First-principles data

crystal  space group  system  method  remark  result
monoclinic HgSn₃SbAs  P2₁/m  -  r²SCAN+D3(BJ)-ATM  -  E_f 0.05 eV/atom
Pd₂GeO₆  -  neutral vacancy on the O sublattice (VO) (next to 2 Ge and 1 Pd) in a sheet, calculated in a cell of 27 atoms  PBEsol  doubtful  computed max. energy gap near EF 0.554 eV
CdZn7SeTe7  Pm  neutral Zn-on-Te antisite (site 6 of 7), 32-atom cell, from the pure elements  r²SCAN+rVV10  -  E_f 3.20 eV
monoclinic Fe₄Pt₃Pd₂ (001)  C2/m  film thickness 7.7 Å  PBEsol  -  electronic density of states near the Fermi level (within about 0.2 eV) 0.945 states/eV per atom; spin polarization P close to the Fermi level -59.54 %; largest local spin magnetic moment μ_spin 3.185 μB
orthorhombic MoPt₆Ni₅  Cmmm  -  PBEsol+DMFT  -  max. long-lived d moment (PM state) 0.349 μB; maximum equal-time d-shell moment 1.778 μB
hexagonal LaNiGe (112̄0)  P6₃/mmc  film thickness 6.2 Å  HISS  -  computed energy gap 0.00 eV
trigonal Ta₃Nb₄C₃N₄  P3m1  O-for-N substitution (ON) (site 2 of 4), doped with 8.33% oxygen  r2SCAN  -  unit-cell parameter a 2.990 angstrom; length of lattice vector c 20.11 angstrom; average nearest-neighbor distance at the 6-coordinate dopant site 2.285 angstrom; relative change in volume per atom 0.079 %
tetragonal InAg₆Al  P4/mmm  -  r2SCAN  -  electronic density of states near the Fermi level (within about 0.4 eV) 0.276 states/eV per atom
rhombohedral MnRuFeAl  R3m  neutral Fe antisite on the Mn site (FeMn), 32-atom host supercell, chemical potentials taken from the elemental phases  r2SCAN  doubtful: it includes the strain energy of another functional's geometry  E_f 0.22 eV
tetragonal SrIr₂Si₂  I4/mmm  neutral Ir self-interstitial (Irᵢ), calculated in a cell of 25 atoms  r2SCAN  -  electronic density of states near the Fermi level (within about 0.4 eV) 0.241 states/eV per atom
monoclinic Ca₃Tl₄Al₂  C2/m  -  MACE-MPA-0 (machine-learned potential)  -  cell volume per atom 26.8 Å³/atom
tetragonal In₂Ga₂PAs₃  P4̄m2  neutral P antisite on the In site (PIn), calculated in a cell of 32 atoms  r2SCAN  -  average outward breathing displacement of the defect's nearest neighbours -0.087 angstrom; maximum displacement of a host atom from its unrelaxed position 0.091 angstrom
tetragonal Ba₅Ca (110)  P4/mmm  film thickness 10.3 Å  r²SCAN+SOC  -  electronic density of states near the Fermi level (within about 0.2 eV) 1.441 states/eV per atom
FeNiTe  P-3m1  sheet, 1 layer  LDA  -  electron work function 4.15 eV
ZnCr2GeO6  R3  -  HSE06  -  computed max. energy gap near EF 4.313 eV; computed ε(lowest unoccupied) − ε(highest occupied) 4.313 eV; largest local spin magnetic moment μ_spin 2.645 μB
triclinic Ti₃Te₅  P1̄  P-for-Te substitution (PTe) (site 4 of 5), substituted fraction x = 1/20  HSE03  -  electronic density of states near the Fermi level (within about 0.4 eV) 0.472 states/eV per atom
Ba3InSb2O9  P-3m1  Cs substituting for Ba (site 1 of 2), 11.1% Cs  PBEsol  -  electronic density of states near the Fermi level (within about 0.4 eV) 0.043 states/eV per atom
PbFCl-type gadolinium oxide chloride  -  -  HSE06  -  magnetic moment per atom 2.33 μB per atom
triclinic InGa₃Al₂As₆  P1  neutral vacancy on the As sublattice (VAs) (site 3 of 6), 24-atom host supercell, chemical potentials taken from the elemental phases  HSE06  doubtful: it includes the strain energy of another functional's geometry  E_f 3.72 eV
monoclinic TaSn₂SSe₅  Cm  -  HSE06+D3(BJ)  doubtful: it includes the strain energy of another functional's geometry  E_f -0.57 eV/atom
rhombohedral SrTl₂SnCl₆  R3  In-for-Tl substitution (InTl) (site 2 of 2), substituted fraction x = 1/8  PBEsol  -  unit-cell parameter a 7.677 angstrom; length of lattice vector c 18.92 angstrom; average nearest-neighbor distance at the 6-coordinate dopant site 3.150 angstrom; relative change in volume per atom -0.118 %
monoclinic Ga₃Al₃P₂As₄  Pm  Cd-for-Ga substitution (CdGa) (site 1 of 3), doped with 8.33% cadmium  HSE06  -  computed max. energy gap near EF 1.746 eV; computed ε(lowest unoccupied) − ε(highest occupied) 0.000 eV
tetragonal Hg₄ZnS₅ (100)  I4̄m2  film thickness 8.1 Å  HSE06  -  ionisation energy 6.09 eV
tetragonal Sc₄RuAg  P4/mmm  neutral Ag antisite on the Sc site (AgSc) (next to 4 Ag and 9 Sc), 24-atom host supercell, chemical potentials taken from the elemental phases  PBEsol  -  E_f -0.13 eV